Calculated properties

| Compound | Case | Method | Remark | Result |
|---|---|---|---|---|
| In (free atom, neutral) | lowest-energy UKS solution found | scalar-relativistic r²SCAN | - | net number of unpaired spins 1; highest occupied orbital energy -3.06 eV |
| free pair of neutral oxygen and lutetium atoms | lowest electronic state found, unrestricted calculation | scalar-relativistic ωB97M-V | unlike r2SCAN's | net number of unpaired spins (0.4 Å apart) 1; net number of unpaired spins (0.6 Å apart) 1 |
| free pair of neutral tin and tellurium atoms | lowest electronic state found, unrestricted calculation | scalar-relativistic Hartree-Fock | unlike r2SCAN's | net number of unpaired spins (0.6 Å apart) 6 |
| free pair of neutral phosphorus and lead atoms | lowest electronic state found, unrestricted calculation | scalar-relativistic CCSD(T) | unlike r2SCAN's | net number of unpaired spins (0.5 Å apart) 1 |
| free pair of neutral copper and antimony atoms | lowest electronic state found, unrestricted calculation | scalar-relativistic ωB97M-V | unlike r2SCAN's | net number of unpaired spins (0.4 Å apart) 0.00 |
| free pair of neutral bromine and molybdenum atoms | lowest electronic state found, unrestricted calculation | scalar-relativistic PBE0 | unlike r2SCAN's | net number of unpaired spins (0.3 Å apart) 1; net number of unpaired spins (1.5 Å apart) 3 |
| free pair of neutral oxygen and lead atoms | lowest electronic state found, unrestricted calculation | scalar-relativistic CCSD(T) | unlike r2SCAN's | net number of unpaired spins (1.1 Å apart) 0.00 |
| free pair of neutral chlorine and lutetium atoms | lowest electronic state found, unrestricted calculation | scalar-relativistic r²SCAN | - | net number of unpaired spins (0.7 Å apart) 0.00; net number of unpaired spins (0.8 Å apart) 0.00; net number of unpaired spins (0.9 Å apart) 2; net number of unpaired spins (1.2 Å apart) 2; net number of unpaired spins (1.3 Å apart) 0.00; net number of unpaired spins (1.4 Å apart) 0.00 |
| free pair of neutral cobalt and niobium atoms | lowest electronic state found, unrestricted calculation | scalar-relativistic MP2 | less sure, as one determinant describes the pair poorly; unlike r2SCAN's | net number of unpaired spins (1.2 Å apart) 2; net number of unpaired spins (1.5 Å apart) 0.00; net number of unpaired spins (1.6 Å apart) 0.00; net number of unpaired spins (1.8 Å apart) 0.00; net number of unpaired spins (2 Å apart) 0.00 |
| an isolated pair of neutral F and Zn atoms | lowest electronic state found, spin-unrestricted | scalar-relativistic r²SCAN | - | net number of unpaired spins (0.45 Å apart) 1; net number of unpaired spins (0.5 Å apart) 1; net number of unpaired spins (0.6 Å apart) 1; net number of unpaired spins (0.7 Å apart) 1; net number of unpaired spins (0.8 Å apart) 1; net number of unpaired spins (0.9 Å apart) 1 |
| free pair of neutral selenium and cadmium atoms | lowest electronic state found, unrestricted calculation | scalar-relativistic r²SCAN | - | net number of unpaired spins (0.3 Å apart) 0.00; net number of unpaired spins (0.35 Å apart) 2; net number of unpaired spins (0.45 Å apart) 2; net number of unpaired spins (0.6 Å apart) 2; net number of unpaired spins (0.8 Å apart) 0.00; net number of unpaired spins (0.9 Å apart) 0.00 |
| an isolated pair of neutral As and Zr atoms | lowest electronic state found, spin-unrestricted | scalar-relativistic r²SCAN | - | net number of unpaired spins (0.7 Å apart) 1; net number of unpaired spins (0.8 Å apart) 1; net number of unpaired spins (0.9 Å apart) 1; net number of unpaired spins (1 Å apart) 1; net number of unpaired spins (1.1 Å apart) 3; net number of unpaired spins (1.2 Å apart) 3 |
| free pair of neutral krypton and antimony atoms | lowest electronic state found, unrestricted calculation | scalar-relativistic r²SCAN | - | net number of unpaired spins (3.5 Å apart) 3; net number of unpaired spins (3.75 Å apart) 3 |
| free pair of neutral silver and iridium atoms | lowest electronic state found, unrestricted calculation | scalar-relativistic CCSD(T) | unlike r2SCAN's | net number of unpaired spins (0.9 Å apart) 0.00; net number of unpaired spins (1.4 Å apart) 0.00; net number of unpaired spins (1.5 Å apart) 0.00; net number of unpaired spins (1.6 Å apart) 0.00 |
| free pair of neutral potassium and yttrium atoms | lowest electronic state found, unrestricted calculation | scalar-relativistic PBE0 | unlike r2SCAN's | net number of unpaired spins (1 Å apart) 4; net number of unpaired spins (1.2 Å apart) 2; net number of unpaired spins (1.3 Å apart) 2 |
| free pair of neutral silicon and tin atoms | lowest electronic state found, unrestricted calculation | scalar-relativistic r²SCAN | - | net number of unpaired spins (2.2 Å apart) 2 |
| an isolated pair of neutral Ne and Ga atoms | lowest electronic state found, spin-unrestricted | scalar-relativistic r²SCAN | - | net number of unpaired spins (1.6 Å apart) 1; net number of unpaired spins (1.8 Å apart) 1; net number of unpaired spins (2 Å apart) 1; net number of unpaired spins (2.2 Å apart) 1; net number of unpaired spins (2.4 Å apart) 1; net number of unpaired spins (2.6 Å apart) 1 |
| an isolated pair of neutral Sc and Se atoms | lowest electronic state found, spin-unrestricted | scalar-relativistic Hartree-Fock | unlike r2SCAN's | net number of unpaired spins (0.9 Å apart) 3; net number of unpaired spins (1.4 Å apart) 1 |
| free pair of neutral fluorine and iodine atoms | lowest electronic state found, unrestricted calculation | scalar-relativistic r²SCAN | - | net number of unpaired spins (0.2 Å apart) 2; net number of unpaired spins (0.25 Å apart) 2; net number of unpaired spins (0.3 Å apart) 0.00; net number of unpaired spins (0.35 Å apart) 0.00; net number of unpaired spins (0.4 Å apart) 0.00; net number of unpaired spins (0.45 Å apart) 0.00 |
| free pair of neutral nickel and mercury atoms | lowest electronic state found, unrestricted calculation | scalar-relativistic r²SCAN | - | net number of unpaired spins (0.35 Å apart) 2; net number of unpaired spins (0.4 Å apart) 2; net number of unpaired spins (0.45 Å apart) 0.00; net number of unpaired spins (0.5 Å apart) 0.00; net number of unpaired spins (0.6 Å apart) 0.00; net number of unpaired spins (0.7 Å apart) 0.00 |
| free pair of neutral oxygen and argon atoms | lowest electronic state found, unrestricted calculation | scalar-relativistic LDA | unlike r2SCAN's | net number of unpaired spins (0.15 Å apart) 0.00; net number of unpaired spins (0.2 Å apart) 0.00; net number of unpaired spins (0.25 Å apart) 0.00; net number of unpaired spins (0.3 Å apart) 0.00; net number of unpaired spins (0.35 Å apart) 0.00 |
| free pair of neutral cadmium and tin atoms | lowest electronic state found, unrestricted calculation | scalar-relativistic r²SCAN | spin-contaminated, so the true ground state's may differ | net number of unpaired spins (0.5 Å apart) 0.00 |
| free pair of neutral phosphorus and thallium atoms | lowest electronic state found, unrestricted calculation | scalar-relativistic Hartree-Fock | unlike r2SCAN's | net number of unpaired spins (0.25 Å apart) 0.00; net number of unpaired spins (0.4 Å apart) 0.00; net number of unpaired spins (0.6 Å apart) 2; net number of unpaired spins (1.8 Å apart) 2 |
| free pair of neutral tin and tungsten atoms | lowest electronic state found, unrestricted calculation | scalar-relativistic ωB97M-V | unlike r2SCAN's | net number of unpaired spins (1.2 Å apart) 0.00; net number of unpaired spins (1.6 Å apart) 2 |
| an isolated pair of neutral Sr and Cs atoms | lowest electronic state found, spin-unrestricted | scalar-relativistic CCSD(T) | unlike r2SCAN's | net number of unpaired spins (1.5 Å apart) 1 |
| free pair of neutral rubidium and iodine atoms | lowest electronic state found, unrestricted calculation | scalar-relativistic r²SCAN | - | net number of unpaired spins (0.7 Å apart) 2; net number of unpaired spins (0.8 Å apart) 2; net number of unpaired spins (0.9 Å apart) 2; net number of unpaired spins (1 Å apart) 2; net number of unpaired spins (1.1 Å apart) 2; net number of unpaired spins (1.2 Å apart) 2 |
| free pair of neutral aluminum and gold atoms | lowest electronic state found, unrestricted calculation | scalar-relativistic MP2 | unlike r2SCAN's | net number of unpaired spins (0.6 Å apart) 0.00; net number of unpaired spins (1 Å apart) 4; net number of unpaired spins (1.2 Å apart) 0.00 |
| free pair of neutral vanadium and rubidium atoms | lowest electronic state found, unrestricted calculation | scalar-relativistic ωB97M-V | unlike r2SCAN's | net number of unpaired spins (2 Å apart) 4; net number of unpaired spins (2.2 Å apart) 4; net number of unpaired spins (2.4 Å apart) 4 |
| free pair of neutral palladium and lanthanum atoms | lowest electronic state found, unrestricted calculation | scalar-relativistic Hartree-Fock | unlike r2SCAN's | net number of unpaired spins (0.7 Å apart) 5; net number of unpaired spins (1.3 Å apart) 3 |
| free pair of neutral molybdenum and tin atoms | lowest electronic state found, unrestricted calculation | scalar-relativistic r²SCAN | spin-contaminated, so the true ground state's may differ | net number of unpaired spins (2 Å apart) 4; net number of unpaired spins (2.2 Å apart) 4; net number of unpaired spins (2.4 Å apart) 4 |
| free pair of neutral fluorine and hafnium atoms | lowest electronic state found, unrestricted calculation | scalar-relativistic ωB97M-V | unlike r2SCAN's | net number of unpaired spins (0.8 Å apart) 3 |
| free pair of neutral helium and iron atoms | lowest electronic state found, unrestricted calculation | scalar-relativistic r²SCAN | - | net number of unpaired spins (1.5 Å apart) 4; net number of unpaired spins (1.6 Å apart) 4; net number of unpaired spins (1.8 Å apart) 4; net number of unpaired spins (2 Å apart) 4; net number of unpaired spins (2.2 Å apart) 4; net number of unpaired spins (2.4 Å apart) 4 |